Calculated properties

Experiment gives BN (cubic, F-43m) an electron affinity of -0.3 eV. HSE06@PBE predicts that the (11-20) face of w-BN (10.2-Å-thick slab) has an electron affinity χ of 2.10 eV. DFT-PBE gives Ca2SrPBi (P4/mmm) a cell parameter a of 4.343 angstrom, a cell length c of 8.651 angstrom, a ρ_calc of 4.149 g/cm^3, a mean distance to the closest neighbouring atom of 2.953 angstrom and a minimum nearest-neighbour distance of 2.747 angstrom.